LDA+U run on AuSbV2O7 [No. 5], under biaxial strain of -1.5% in the (001) plane finished: calculated min. direct gap = 1.943 eV
PBE+D3(BJ) run on Ga5InSe4S2 [No. 8] finished: shortest bond length from In to its first coordination sphere = 2.516 Å, d_max from In to its first coordination shell = 2.634 Å